Simulation summary

formula & space group & functional & remark & mixing enthalpy with respect to C2/m Al$_2$Te$_5$ and C2/m Ga$_2$Te$_5$ [meV per atom] \\
\hline
ordered Al$_{0.5}$Ga$_{1.5}$Te$_5$ & #1 & DFT (LDA) & doubtful: it includes the strain energy of another functional's geometry & 1.270 \\